H-terminated Ge(100)-(2×1) (one H per dimer atom), band of the antisymmetric deformation of CH3 bonded to C (mixed with the scissor of CH2 bonded to C and N; 5 modes per cell) at the reacting site after the step Ge-H* + Hf(NEtMe)4 → Ge-Hf(NEtMe)3* + HNEtMe, 1.3 nm² cell | rev-vdW-DF2 (remark: not checked against measurements; the product may have lower forms) | infrared intensity (per cell, field normal to the surface): 11 km/mol
hydroxylated monoclinic ZrO2(001), with 7.5 bridging OH per nm², after adsorbing 1.9 HF per nm², 1.07 nm² cell | rev-vdW-DF2//r2SCAN+rVV10 | shift of the vacuum level from the unmodified surface (against the potential deep in the slab): -0.12 eV
initial complex formed between Sc(CH₃O)₂Br and CH₃OH in the gas phase before protolytic cleavage to Sc(CH₃O)₃ and HBr, singlet | ωB97X-D3(BJ) | Sc-Br distance (bond that the reaction breaks): 2.53 Å | Sc-Br Mayer bond order (bond that the reaction breaks): 0.81 | H-O distance (bond that the reaction breaks): 0.97 Å | H-O Mayer bond order (bond that the reaction breaks): 0.92 | Sc-O distance (bond that the reaction forms): 2.21 Å | Sc-O Mayer bond order (bond that the reaction forms): 0.31
4H-SiC (P63mc), P on Si's site next to a vacancy of C, on the quasi-cubic site of C and the quasi-cubic site of Si, net spin 1 μB at charge +2 and 0 μB at charge +1, in a metastable form at charge +1 | HSE06 (remark: such values missed their lab check) | relaxation energy (charge +2, from the geometry of charge +1): 0.46 eV | Huang Rhys factor (charge +2, from the geometry of charge +1): 8.8 | effective phonon energy (charge +2, along the +2/+1 configuration coordinate): 45 meV | relaxation energy (charge +1, from the geometry of charge +2): 0.45 eV | Huang Rhys factor (charge +1, from the geometry of charge +2): 8.5 | effective phonon energy (charge +1, along the +2/+1 configuration coordinate): 47 meV
oxidation of the Si-Si bond of cluster-model silicon, Si(OH)₃-Si(OH)₃, by H₂O₂ in water, 3 further explicit waters, etchant at 1 mol/L, multistep oxidation | PBE0-D3(BJ)/SMD//B3LYP-D4 (remark: this method missed its lab check) | Gibbs energy of the reactant complex relative to the separated reactants (25 °C): 6.7 kJ/mol | Gibbs energy of the intermediate relative to the separated reactants (adduct, 25 °C): 70.0 kJ/mol | Gibbs energy of the second transition state relative to the separated reactants (Si-O forms, Si-Si breaks, O-O breaks and 2 H transfers, 25 °C): 73.1 kJ/mol | Gibbs energy of the product complex relative to the separated reactants (25 °C): -569.2 kJ/mol
two-step (AB) thermal ALD of Rh on single-crystal Rh(100), A = Rh(CH₂CHCH₂)(CO)₂, B = O₃, doses: 10 Pa for 2 s then 100 Pa for 10 s, with 5 s purges | a mean-field microkinetic model on rev-vdW-DF2 (worse than guessing on published processes) (remark: this model missed its lab check; the model has no sink for the precursor's carbon, so any that stays limits growth; saturation is unsure, as dense layers rebuild the surface; self-limited growth) | net Rh growth per cycle (100 °C): 4.5 atoms/nm² | net Rh growth per cycle (200 °C): 4.9 atoms/nm² | net Rh growth per cycle (300 °C): 4.7 atoms/nm² | net Rh growth per cycle (400 °C): 4.5 atoms/nm²
F migration toward the Si/Ti-terminated (0001) face of Ti₅Si₃ from just beneath it, the most weakly bound atom of an adsorbed layer of 4.2 F atoms/nm² (2 per cell), with the others left on the surface, from its most stable site up to 2.15 Å deep to that on the surface | r2SCAN+rVV10 + harmonic transition-state theory on rescaled rev-vdW-DF2 geometries and vibrations (remark: not checked against measurements; the slab may have a lower magnetic state; run without spin, though it may be magnetic; the saddle leads to a state with another adatom moved) | log10 of the rate constant in s⁻¹ (200 °C): 1.2 | log10 of the rate constant in s⁻¹ (300 °C): 3.2 | log10 of the rate constant in s⁻¹ (400 °C): 4.6
reaction Ru(tmm)(CO)3* → Ru(CO)3* + tmm* on Al-terminated RuAl(100) precovered with 14.9 Al per nm², 1.61 nm² cell, tmm: trimethylenemethane | r2SCAN+rVV10//rev-vdW-DF2 (remark: the same calculation in rev-vdW-DF2 missed its lab check on clean surfaces' barriers; the surface itself rearranges; an adsorbed state may be short-lived; the barrier may be far too high, as the path may not begin at the reactant's lowest pose; the layer is metastable; the path may rise further; only an estimate, as no saddle converged) | activation barrier from the adsorbed reactant: 1.15 eV
reaction 5 MoOCl4(g) + 4 Si2Cl6(g) + 17 H2(g) → Mo5Si3(s) + 5 SiCl4(g) + 24 HCl(g) + 5 H2O(g) | RPBE//rev-vdW-DF2 (remark: this method missed its lab check, putting depositions too far uphill) | electronic reaction energy: 2.62 eV | reaction free energy with each gas at 1 bar (200 °C): -2.45 eV | reaction free energy with each gas at 1 bar (300 °C): -3.67 eV | reaction free energy with each gas at 1 bar (400 °C): -4.84 eV
CH₃CH₂I* → CH₂CH₂I* + H* on Ir(111) at a MeCp precoverage of 1.9 nm⁻², 1.61 nm² cell | optB88-vdW//rev-vdW-DF2 (remark: the same calculation in rev-vdW-DF2 missed its lab check on clean surfaces' barriers; further bonds break past the saddle) | activation barrier from the adsorbed reactant: 0.49 eV | reverse activation barrier from the separately adsorbed products: 0.44 eV
Si–Si bond rupture in aqueous medium with OH⁻ as the etching species (silicon represented by the cluster SiH(SiH₃)₂–SiH₃), 4 further explicit waters, etchant at 1 mol/L, associative path | ωB97M-V/SMD//B3LYP-D4 (remark: this method missed its lab check) | gas-phase electronic part of the Gibbs energy barrier at 25 °C: -57.7 kJ/mol | continuum solvation part of the Gibbs energy barrier at 25 °C: 56.2 kJ/mol | zero-point part of the Gibbs energy barrier at 25 °C: 8.5 kJ/mol | thermal enthalpy part of the Gibbs energy barrier at 25 °C: 2.0 kJ/mol | entropic (-TΔS) part of the Gibbs energy barrier at 25 °C: 48.3 kJ/mol
gaseous SiF3(iPr-amd), name: (N,N'-diisopropylacetamidinato)trifluorosilane | binary-encounter-Bethe (BEB) theory on G0W0 levels//ωB97X-D3(BJ) (remark: not checked against measurements) | total electron-impact ionization cross section at 10 eV: 0.152 Å² | total electron-impact ionization cross section at 12 eV: 0.475 Å² | total electron-impact ionization cross section at 15 eV: 2.36 Å² | total electron-impact ionization cross section at 20 eV: 8.53 Å² | total electron-impact ionization cross section at 30 eV: 18.7 Å² | total electron-impact ionization cross section at 50 eV: 28.1 Å²
monoclinic HfO₂, Ta–Sc complex (Ta_Hf–Sc_Hf), charge -1, spin 1/2, about C1 symmetry, nucleus: O with 1 Hf at 2.01 Å, 1 Ta at 2.02 Å and 1 Sc at 2.15 Å, 2.02 Å from the atom with the most spin | HSE06 | principal ¹⁷O hyperfine value (smallest in size): -2.91 MHz | principal ¹⁷O hyperfine value (middle in size): 8.24 MHz | principal ¹⁷O hyperfine value (largest in size): 8.73 MHz | core-polarization part of the isotropic ¹⁷O hyperfine coupling: 1.04 MHz
a 4-atom Nb cluster on bare GaAs(110), lowest form found, unreacted with the surface | PBEsol (remark: the same calculation in r2SCAN+rVV10 missed its lab check; a much lower form counts as reacted only by a slightly stretched bond; a larger cell may hold a lower, longer shape; rests on an intact structure that is metastable against reacting with the surface; the flat form isn't level) | binding energy per atom against isolated adatoms (positive if bound): 1.05 eV | energy per atom relative to the bulk metal: 1.48 eV | energy to split into adsorbed clusters of 2 and 2 atoms: 1.62 eV
TS2 (aqueous Si–O cleavage by HF₂⁻, Si(OH)₂F-OSi(OH)₃ cluster model of SiO₂), 2 further explicit waters, etchant at 1 mol/L, associative path; at this point: Si-O breaks and H transfer | B3LYP-D4/C-PCM | Si-O distance (bond to the leaving group): 1.956 Å | magnitude of the imaginary frequency: 92 cm-1
aqueous [Ru(C2H4NO2)3], octahedral, doublet, ligand bound by 3 amine N and 3 carboxyl O; ligand, in any protonation state: glycinate | B3LYP-D4/C-PCM with no outer waters | shortest bond length from Ru to the ligand's carboxyl O: 2.008 Å | longest bond length from Ru to the ligand's carboxyl O: 2.052 Å | bond length from Ru to the ligand's amine N: 2.113 Å
surface reaction MoO₂Br₂_ad → MoO₂Br_ad + Br_ad on Si-terminated MoSi₂(112) (tetragonal phase) in the presence of 7.3 coadsorbed H per nm², 1.24 nm² cell | harmonic transition-state theory on optB88-vdW//rev-vdW-DF2 (remark: the same calculation in rev-vdW-DF2 missed its lab check on clean surfaces' barriers; the surface itself rearranges; the layer rearranges into a higher form than its reference, and a lower one may exist; the saddle has no imaginary mode on a rigid slab; may be too fast, as any rise to the separated fragments isn't counted) | log10 of the forward rate constant in s⁻¹ (200 °C): 3.8 | log10 of the forward rate constant in s⁻¹ (300 °C): 5.3 | log10 of the forward rate constant in s⁻¹ (400 °C): 6.4
gas-phase dissociation CrCp(NH2) → CrCp + NH2 | r2SCAN-D4//ωB97X-D3(BJ) (remark: not checked against measurements) | bond dissociation energy at 0 K: 3.73 eV
HfO₂, tetragonal, S.G. P42/nmc, cation sites 9.38% La and 9.38% V, stress-free, one quasi-random Hf26La3V3O64 cell | r2SCAN (remark: not checked against measurements; the tetragonal cell is distorted, and is tetragonal only on average) | computed band gap (counting any defect levels): 2.52 eV
bare α-quartz SiO2(0001), closed by siloxane bridges, one impact of a neutral 50 eV Ar atom, incident along the normal, aimed at a point 0.1 Å from the highest Si atom, on a line that passes 1.57 Å from O at the top and 1.51 Å from O 0.1 Å below the top, slab at 0 K, depths below the host's highest atom, negative above it | r2SCAN molecular dynamics (remark: one trajectory, not a mean) | gain in potential energy (at 44.2 fs): 26.63 eV | gain in potential energy (at 63.8 fs): 28.23 eV | gain in potential energy (at 81.6 fs): 25.82 eV | gain in potential energy (at 123.7 fs): 21.52 eV | gain in potential energy (at 373.7 fs): 12.48 eV
a single Ge adatom on Cu(100) | r2SCAN+rVV10 (remark: this method missed its lab check on barriers) | hopping diffusion barrier in the easiest direction: 0.743 eV | barrier for exchange with a surface atom: 0.783 eV
a-In-Zn-O (cation ratio In:Zn = 1:2), O atom (bonded to 2 In and 2 Zn; 3.43 Å from the defect) at an O vacancy holding two H (charge 0; as two H on metals; the missing O was bonded to 2 In and 1 Zn; nearest metals Zn at 1.8 Å, In at 1.9 Å, In at 2.4 Å, In at 3.1 Å and Zn at 3.6 Å) | r2SCAN (remark: not checked against measurements; a learned potential made the glass; with the core hole its sign may differ) | initial-state O 1s binding-energy shift (relative to its element's mean in the defect-free film): 0.49 eV | initial-state O 1s binding-energy shift (relative to the same atom without the defect): 0.40 eV
F⁻-induced scission of the Sc–O bond of Sc(OH)₂(H₂O)-OSi(OH)₃ (a model cluster for Sc silicate) in water, 3 further explicit waters, etchant at 1 mol/L, a path on which the metal first binds the new group | r2SCAN-D4/SMD//B3LYP-D4 (remark: this method missed its lab check; the change with temperature is unreliable; the metal has fewer neighbors than in many solids, so may react far more easily than its film; the metal may hold too few waters; ωB97M-V's barriers on metals are below measured ones; forms with a further bridge, which can be much lower, were left out) | log10 of the Eyring rate per bond in s⁻¹ (80 °C, 1 mol/L of etchant): 6.9
beta-Si₃N₄, vacancy–C complex (V_N–C_Si), on the N site with 3 Si neighbours at a mean 1.74 Å, net spin 0 μB at charge -1 and 1 μB at charge -2, in a metastable form at charge -1 | HISS (remark: such values missed their lab check) | vertical emission energy if radiative (electron capture at charge -1): 1.37 eV | vertical photoionization energy (electron release from charge -2): 3.31 eV | vertical emission energy if radiative (hole capture at charge -2): 3.32 eV | vertical photoionization energy (hole release from charge -1): 5.25 eV
amorphous Ta36Al54C10, melt-quenched, atoms at rest | PBEsol + Kubo-Greenwood (remark: the same calculation in r2SCAN missed its lab check on glasses; a learned potential made the glass) | residual resistivity: 184 μΩ cm
c-BAs, Na-on-B substitution, charge -2, Na relaxed off the site, like an interstitial beside a vacancy, no free-carrier scattering, 1e20 defects/cm³ | PBEsol (partly with r2SCAN force constants) + T-matrix and Boltzmann transport (remark: the same calculation in r2SCAN missed its lab check on dopants that give free carriers; from a small supercell, whose images affect the defect strongly; rough, as a distortion around the defect is nearly unstable) | lattice thermal conductivity at 300 K (with only the defect's mass change): 955 W/(m K) | lattice thermal conductivity at 300 K (with only the defect's force-constant change): 91.2 W/(m K)
shorted metal/ferroelectric/metal capacitor with P4mm PbTiO₃ (001) on SrO-ended SrRuO₃(001) (bottom) and under SrO-ended SrMoO₃(001) (top), 17 cation planes thick, ending in TiO2, cubic perovskite SrRuO3 and cubic perovskite SrMoO3 strained to fit the film, abrupt single-domain model, polarized away from the top interface | r2SCAN+rVV10 (remark: not checked against measurements) | out-of-plane strain in the film's middle (relative to the bulk at the same in-plane lattice): -2.3 % | mean out-of-plane polar cation-anion offset in the bulk: 0.41 Å
amorphous GeO2, reaction Ge-O + HBr → Ge-Br + H-O of one molecule with one Ge-O bond, at one 1.74 Å bond picked for a low transition state, with the attacked Ge bonded to 4 O, and the leaving O to 2 Ge at an angle of 131° to the bond | r2SCAN on r2SCAN+rVV10 geometries (remark: not checked against measurements; a learned potential made the glass) | energy of the molecule beside the bond before it reacts (relative to the free gas and the empty glass): 0.10 eV
Ru (No. 194), unsupported 1.17-nm-thick nanosheet with (10-10) faces, made, 10 atomic layers, both faces Ru-terminated and cut 0.78 Å above the next layer, with 8.7 H atoms/nm² adsorbed in an ordered layer on the top face, 300 K, current along [0001] | PBEsol on rescaled r2SCAN geometries (remark: not checked against measurements; functionals differ widely on its moments) | ballistic conductance per width (Fermi level shifted by -0.2 eV): 13.9 G₀/nm | ballistic conductance per width (Fermi level shifted by -0.1 eV): 15.2 G₀/nm | ballistic conductance per width (Fermi level shifted by +0.1 eV): 14.4 G₀/nm | ballistic conductance per width (Fermi level shifted by +0.2 eV): 14.9 G₀/nm
Si (No. 227), silicon interstitial at the 90° Shockley partial, Burgers vector 1/6⟨112⟩, line along ⟨110⟩, glide plane (111), core structure: glide set, with the single-period reconstruction, one defect per 15.4 Å of line | HSE06 on r2SCAN geometries (remark: not checked against measurements) | most stable charge state (at the core, Fermi level at mid-gap): 0.00 e | most stable charge state (in the bulk, Fermi level at mid-gap): 2 e | transition level above the bulk valence band (0/-1, at the core): 0.83 eV | transition level above the bulk valence band (+2/+1, in the bulk): 0.70 eV | transition level above the bulk valence band (+1/0, in the bulk): 0.76 eV | transition level above the bulk valence band (0/-1, in the bulk): 0.96 eV
gas-phase ion-pair formation e⁻ + TiCl3(SMe) → TiCl3⁻ + SMe⁺ (rearranged) + e⁻ | r2SCAN-D4//ωB97X-D3(BJ) (remark: not checked against measurements) | thermochemical threshold energy at 0 K: 9.05 eV
amorphous Ga-Zn oxide (Ga:Zn = 2:1), O atom (bonded to 1 Ga and 3 Zn at 1.84 to 2.18 Å), defect-free, quenched sample 6 | r2SCAN (remark: such values missed their lab check; a learned potential made the glass) | quadrupole coupling C_Q of ¹⁷O: -2.43 MHz | field-gradient asymmetry η: 0.61